First-principles data

r2SCAN+rVV10 gives an unsupported (001) nanosheet comprising 6 cationic layers of orthorhombic Pca21-HfO2 (slab at +1.5% equibiaxial strain, polar axis along [001], coverage of 1 OH⁻ (positive face) and 1 H⁺ (negative face) per 27 Å²) (remark: not checked against measurements) a surface energy (mean of both faces, relative to the equally strained crystal and free H2O at 0 K) of 1.54 J/m2, an energy relative to the bulk monoclinic (P21/c) phase without strain and free H2O at 0 K of 498.9 meV per cation and an energy of the equally strained crystal that it was cut from relative to the bulk monoclinic (P21/c) phase without strain of 67.4 meV per cation.
r2SCAN+rVV10 gives an unsupported (001) nanosheet comprising 4 cationic layers of orthorhombic Pca21-Hf0.5Zr0.5O2 (c as the polar axis, Hf and Zr alternating plane by plane, 1 by 2 supercell of area 53 Å² with 1 O²⁻ shifted to its positive face from its negative face) (remark: not checked against measurements; it may have no barrier to the lower form; only metastable) a surface energy (mean of both faces) of 2.24 J/m2, an energy relative to the bulk monoclinic (P21/c) phase of 964.7 meV per cation, an energy above the lowest structure found for this film of 113 meV per cation and a vacuum level at the polarization's positive face minus that at its negative face of 0.72 eV.
r2SCAN+rVV10 gives a vacuum-separated ZrO2 (111) slab containing 2 cation layers and constructed from the monoclinic structure (space group P21/c) (F substituted for O at 2 F per O, 4 O replaced per 49 Å² on each face) (remark: not checked against measurements) a surface energy (mean of both faces, relative to the crystal and free HF and H2O at 0 K) of -0.82 J/m2, an energy relative to the bulk monoclinic (P21/c) phase and free HF and H2O at 0 K of -631.1 meV per cation, an energy change from the bare film (per O replaced by 2 F, taking up HF and giving off H2O, negative if favorable) of -1.803 eV, a magnitude of the difference between its faces' vacuum levels of 0.00 eV and a change in ionisation energy from the bare film (from the bulk band edge, mean of both faces) of 2.83 eV.